Calculated properties

Formula	System	Functional	Remark	Result
bare TiO2 anatase (101) surface	Cl atom (bonded to Hf, and to Ti of the surface; one of 3 alike) of intact adsorbed HfCl4, coverage 0.86 per nm²	PBEsol ΔSCF on r²SCAN+rVV10 geometries	its lab check passed, but had no case like this	core-level Cl 2p3/2 binding energy (from the vacuum level of the adsorbate-free surface, calibrated to one measured line) 203.86 eV
Si(100)(2×1) with 0.5 ML NH2 and 0.5 ML H paired on each dimer, with NH2 confined to one side of the row	Cl atom (bonded to Si; Cl-Si 2.13 Å) of intact adsorbed SiCl4, coverage 0.85 per nm²	PBEsol ΔSCF on r²SCAN+rVV10 geometries	its lab check passed, but had no case like this	core-level Cl 2p3/2 binding energy (from the vacuum level of the adsorbate-free surface, calibrated to one measured line) 203.16 eV
am-HfO2 with a surface OH concentration of 6.7 per nm²	Cl atom (in Cl3Ge; bonded to Ge; one of 3 alike) of reacted GeCl4 (split into Cl3Ge (on O) and Cl (on Hf)), coverage 0.84 per nm²	HSE06 ΔSCF on r²SCAN+rVV10 geometries	its lab check passed, but had no case like this; one small patch, and a learned potential made the glass; other products may be lower	core-level Cl 2p3/2 binding energy (from the vacuum level of the adsorbate-free surface, calibrated to one measured line) 204.74 eV
bare GaN(10-10)	Cl atom (bonded to Ga of the surface) of reacted SiCl4 (split into Cl3Si (on Ga and N) and Cl (on Ga)), coverage 1.01 per nm²	PBEsol ΔSCF on r²SCAN+rVV10 geometries	its lab check passed, but had no case like this; other products may be lower	core-level Cl 2p3/2 binding energy (from the vacuum level of the adsorbate-free surface, calibrated to one measured line) 203.41 eV
am-Ta2O5 with a surface OH concentration of 4.7 per nm²	Cl atom (bonded to Ta of the surface; accepting an H bond from O) of reacted HCl (split into Cl (on Ta) and H (on O)), coverage 0.79 per nm²	PBEsol ΔSCF on r²SCAN+rVV10 geometries	its lab check passed, but had no case like this; one small patch, and a learned potential made the glass; the surface is metastable, as it has a lower form; other products may be lower	core-level Cl 2p3/2 binding energy (from the vacuum level of the adsorbate-free surface, calibrated to one measured line) 202.92 eV
bare (010) surface of NiSi (space group Pnma, b < a and b < c)	Cl atom (bonded to Al, and to Ni of the surface) of intact adsorbed AlMeCl2, coverage 0.89 per nm²	PBEsol ΔSCF on r²SCAN+rVV10 geometries	its lab check passed, but had no case like this; the thin slab distorts; the surface is metastable, as it has a lower form; at best metastable, as a reacted form is lower	core-level Cl 2p3/2 binding energy (from the Fermi level, calibrated to one measured line) 198.98 eV
bare zinc-blende ZnS(110)	Cl atom (bonded to Hf, and to Zn of the surface; one of 2 alike) of intact adsorbed HfCl4, coverage 0.82 per nm²	r²SCAN ΔSCF on r²SCAN+rVV10 geometries	its lab check passed, but had no case like this	core-level Cl 2p3/2 binding energy (from the vacuum level of the adsorbate-free surface, calibrated to one measured line) 204.36 eV
Al2O3(0001) (α phase, clean surface)	Cl atom (bonded to Al of the surface) of the adsorbed product of the step BCl3 → BCl2* + Cl*, coverage 0.73 per nm²	HSE06 ΔSCF on r²SCAN+rVV10 geometries	its lab check passed, but had no case like this; the product may have lower forms	core-level Cl 2p3/2 binding energy (from the vacuum level of the adsorbate-free surface, calibrated to one measured line) 203.18 eV
Al(111) (clean surface)	Cl atom (bonded to Mo, and to Al of the surface; one of 4 alike) of intact adsorbed MoCl5, coverage 0.91 per nm²	PBEsol ΔSCF on r²SCAN+rVV10 geometries	its lab check passed, but had no case like this; may be in another magnetic state	core-level Cl 2p3/2 binding energy (from the Fermi level, calibrated to one measured line) 198.30 eV
hydroxylated (-111) surface of monoclinic ZrO2 with 4.5 bridging OH groups per nm²	Cl atom (bonded to Si; accepting an H bond from O) of intact adsorbed Si2Cl6, coverage 0.75 per nm²	HSE06 ΔSCF on r²SCAN+rVV10 geometries	its lab check passed, but had no case like this; partly dissociated, with a bond stretched by over 18%; a bond of the surface opens	core-level Cl 2p3/2 binding energy (from the vacuum level of the adsorbate-free surface, calibrated to one measured line) 202.98 eV
(010)-oriented β-Ga2O3 with a hydroxylated surface (terminal OH: 5.8 × 10¹⁴ cm⁻², bridging OH: 5.8 × 10¹⁴ cm⁻²)	Cl atom (in AlCl2; bonded to Al) of the adsorbed product of the step O-H* + AlCl3 → O-AlCl2* + HCl, coverage 0.73 per nm²	HSE06 ΔSCF on r²SCAN+rVV10 geometries	its lab check passed, but had no case like this; the product may have lower forms	core-level Cl 2p3/2 binding energy (from the vacuum level of the adsorbate-free surface, calibrated to one measured line) 203.35 eV
W(110) slab with a p(2×1) array of O adatoms in threefold-coordinated hollows (½ monolayer)	Cl atom (in Cl3Hf; bonded to Hf) of the adsorbed product of the step HfCl4 → HfCl3* + Cl*, coverage 0.88 per nm²	PBEsol ΔSCF on r²SCAN+rVV10 geometries	its lab check passed, but had no case like this; the product may have lower forms	core-level Cl 2p3/2 binding energy (from the Fermi level, calibrated to one measured line) 199.07 eV
bare Ta(110)	Cl atom (bonded to Hf, and to 3 Ta of the surface; one of 2 alike) of intact adsorbed HfCl4, coverage 0.81 per nm²	r²SCAN ΔSCF on r²SCAN+rVV10 geometries	its lab check passed, but had no case like this; partly dissociated, with a bond stretched by over 18%	core-level Cl 2p3/2 binding energy (from the Fermi level, calibrated to one measured line) 199.94 eV
Mo(110) slab with a p(2×1) array of O adatoms in threefold-coordinated hollows (½ monolayer)	Cl atom (in Cl4W; bonded to W, and to Mo of the surface) of reacted WCl5 (split into Cl4W (on Mo and O) and Cl (on Mo)), coverage 0.89 per nm²	r²SCAN ΔSCF on r²SCAN+rVV10 geometries	its lab check passed, but had no case like this; other products may be lower	core-level Cl 2p3/2 binding energy (from the Fermi level, calibrated to one measured line) 198.83 eV
low-cristobalite SiO2 (101) facet carrying trimethylsilyloxy groups at 2.4/nm² and OH at 2.4/nm²	Cl atom (bonded to In; one of 3 alike) of intact adsorbed InCl3, coverage 0.61 per nm²	r²SCAN ΔSCF on r²SCAN+rVV10 geometries	its lab check passed, but had no case like this; one of several forms of this termination	core-level Cl 2p3/2 binding energy (from the vacuum level of the adsorbate-free surface, calibrated to one measured line) 204.01 eV
(2×2)-O_fcc/Ir(111) at θ_O = 0.25	Cl atom (bonded to Ga, and to Ir of the surface) of intact adsorbed GaCl3, coverage 0.98 per nm²	r²SCAN ΔSCF on r²SCAN+rVV10 geometries	its lab check passed, but had no case like this; at best metastable, as a reacted form is lower	core-level Cl 2p3/2 binding energy (from the Fermi level, calibrated to one measured line) 198.51 eV
bare AlN(10-10)	Cl atom (bonded to Al of the surface) of reacted SiHCl3 (split into Cl2HSi (on Al and N) and Cl (on Al)), coverage 1.08 per nm²	PBEsol ΔSCF on r²SCAN+rVV10 geometries	its lab check passed, but had no case like this; other products may be lower	core-level Cl 2p3/2 binding energy (from the vacuum level of the adsorbate-free surface, calibrated to one measured line) 203.90 eV
bare wurtzite ZnO(10-10) surface	Cl atom (in ClF2; bonded to 2 F, and to O of the surface) of reacted ClF3 (split into ClF2 (on O and Zn) and F (on Zn)), coverage 0.75 per nm²	HSE06 ΔSCF on r²SCAN+rVV10 geometries	its lab check passed, but had no case like this; other products may be lower; less sure, as electrons probably drifted into a level that the hole pulls down; functionals disagree widely	core-level Cl 2p3/2 binding energy (from the vacuum level of the adsorbate-free surface, calibrated to one measured line) 209.40 eV
Ru(0001), with a quarter layer of O in hcp hollows (2×2)	Cl atom (in Cl4W; bonded to W, and to Ru of the surface) of reacted WCl6 (split into Cl4W (on O and Ru) and 2 × Cl (on Ru)), coverage 0.99 per nm²	RPBE ΔSCF on r²SCAN+rVV10 geometries	its lab check passed, but had no case like this; other products may be lower	core-level Cl 2p3/2 binding energy (from the Fermi level, calibrated to one measured line) 199.12 eV
a-SiO2 on a-InGaZnO4	added Cl atom (bonded to 1 Zn at 2.38 Å, 1 Ga at 2.39 Å and 1 In at 2.49 Å; 3.3 Å into the amorphous InGaZnO4 from the interface) at an O vacancy with added Cl (charge +1; 3.3 Å into the amorphous InGaZnO4 from the interface) in a stack	PBEsol ΔSCF on HSE06 geometries	atoms' shifts narrowly missed their lab check; one small model of the interface; includes a wider rearrangement of the stack	core-level Cl 2p3/2 binding energy (from the valence band maximum of amorphous InGaZnO4, calibrated to one measured line) 198.04 eV
orthorhombic Hf0.5Zr0.5O2 between TiN(111) electrodes	added Cl atom (bonded to 3 Ti at 2.46 to 2.60 Å and 2 Zr at 2.49 to 2.53 Å; 1.6 Å into the orthorhombic Hf0.5Zr0.5O2 from the electrode's outer plane that the polarization points towards) at Cl on O's site (1.6 Å into the orthorhombic Hf0.5Zr0.5O2 from the electrode's outer plane that the polarization points towards) in a stack	LAK ΔSCF on r²SCAN geometries	atoms' shifts narrowly missed their lab check; one small model of the interface; includes a wider rearrangement of the stack; atoms move off their sites; the stack's own moments are left out; the oxide's binding energies are probably too high	core-level Cl 2p3/2 binding energy (from the Fermi level, calibrated to one measured line) 201.25 eV
Rh(111) (clean surface)	Cl atom (in Cl3W; bonded to W) of the adsorbed product of the step WCl4* → WCl3* + Cl* (earlier: WCl5 dissociates at its bond to Cl), coverage 1.01 per nm²	PBEsol ΔSCF on r²SCAN+rVV10 geometries	its lab check passed, but had no case like this; the product may have lower forms	core-level Cl 2p3/2 binding energy (from the Fermi level, calibrated to one measured line) 198.11 eV
adsorbate-free CoSi2(111) cut to expose an intact Si-Co-Si sandwich layer	Cl atom (in Cl5W; bonded to W; Cl-W 2.27 Å; one of 2 alike) of reacted WCl6 (split into Cl5W (on Co and Si) and Cl (on Si)), coverage 0.91 per nm²	PBEsol ΔSCF on r²SCAN+rVV10 geometries	its lab check passed, but had no case like this; other products may be lower	core-level Cl 2p3/2 binding energy (from the Fermi level, calibrated to one measured line) 198.13 eV
am-InGaZnO4 with a surface OH concentration of 6.9 per nm²	Cl atom (in ClHInO; bonded to In; accepting an H bond from O) of the adsorbed product of the step O-InCl2* + H2O → O-InCl(OH)* + HCl (earlier: InCl3 monomer binds at O-H and loses Cl as HCl), coverage 0.86 per nm²	r²SCAN ΔSCF on r²SCAN+rVV10 geometries	its lab check passed, but had no case like this; one small patch, and a learned potential made the glass; the surface is metastable, as it has a lower form; the product may have lower forms	core-level Cl 2p3/2 binding energy (from the vacuum level of the adsorbate-free surface, calibrated to one measured line) 203.53 eV